1. amorphous InGaZnO4, Ga atom (bonded to 4 O; 2.89 Å from the defect) at an O vacancy (charge 0; the missing O was bonded to 2 Ga and 1 Zn; nearest metals In at 2.1 Å, Zn at 2.1 Å, Ga at 2.2 Å, Ga at 2.9 Å and In at 3.2 Å): DFT (r2SCAN) (remark: such values missed their lab check; a learned potential made the glass) C_Q (e²qQ/h) of ⁷¹Ga 17.6 MHz, electric field gradient asymmetry parameter 0.80